DFT results

Ga2InAsSb2 (I-4m2), cadmium dopant on an indium site, 1 in 5
functional: DFT-PBEsol
remark: doubtful
net spin magnetisation per cell: 0.159 μB
largest on-site spin moment: 0.008 μB